1. Hf₂MoGa in P4/mmm: DFT-r2SCAN avg. Bader vol. (Hf) 15.2 Å³, avg. Bader vol. (Mo) 21.9 Å³, avg. Bader vol. (Ga) 20.1 Å³
2. TiNb₅C₅ in C2/m: DFT-r2SCAN avg. Bader vol. (Ti) 8.0 Å³, avg. Bader vol. (Nb) 12.8 Å³, avg. Bader vol. (C) 11.8 Å³
3. Pt₄AgZn₈ in Pmm2: DFT-r2SCAN avg. Bader vol. (Pt) 19.8 Å³, avg. Bader vol. (Ag) 16.9 Å³, avg. Bader vol. (Zn) 12.1 Å³
4. FeCo in Amm2: DFT-r2SCAN avg. Bader vol. (Fe) 11.1 Å³, avg. Bader vol. (Co) 11.7 Å³
5. MgZnTeSe in R3m: r²SCAN+rVV10 avg. Bader vol. (Mg) 7.1 Å³, avg. Bader vol. (Zn) 16.1 Å³, avg. Bader vol. (Te) 43.5 Å³, avg. Bader vol. (Se) 42.5 Å³
6. Sr₄Ga₂Bi₅ in P2/m: r²SCAN+rVV10 avg. Bader vol. (Sr) 21.5 Å³, avg. Bader vol. (Ga) 28.3 Å³, avg. Bader vol. (Bi) 43.8 Å³
7. BiSc₆Se₃ in P2₁/m: DFT-r2SCAN avg. Bader vol. (Bi) 39.0 Å³, avg. Bader vol. (Sc) 15.7 Å³, avg. Bader vol. (Se) 31.3 Å³
8. Na2SrPuF8 in I-4m2: r²SCAN+U avg. Bader vol. (Na) 8.4 Å³, avg. Bader vol. (Sr) 15.9 Å³, avg. Bader vol. (Pu) 15.3 Å³, avg. Bader vol. (F) 15.2 Å³
9. Sr₈Bi₂Sb₃ in Cmmm: r²SCAN+rVV10 avg. Bader vol. (Sr) 24.1 Å³, avg. Bader vol. (Bi) 73.8 Å³, avg. Bader vol. (Sb) 57.8 Å³
10. MgV₂Co₃Sb₃ in Cc: DFT-r2SCAN avg. Bader vol. (Mg) 5.5 Å³, avg. Bader vol. (V) 11.3 Å³, avg. Bader vol. (Co) 15.4 Å³, avg. Bader vol. (Sb) 24.4 Å³
11. FeCo₂Ni₉ in P4/mmm: DFT-r2SCAN avg. Bader vol. (Fe) 10.0 Å³, avg. Bader vol. (Co) 10.4 Å³, avg. Bader vol. (Ni) 10.9 Å³
12. Sc₂MgSi₂ in P4/mbm: DFT-r2SCAN avg. Bader vol. (Sc) 12.4 Å³, avg. Bader vol. (Mg) 9.6 Å³, avg. Bader vol. (Si) 29.4 Å³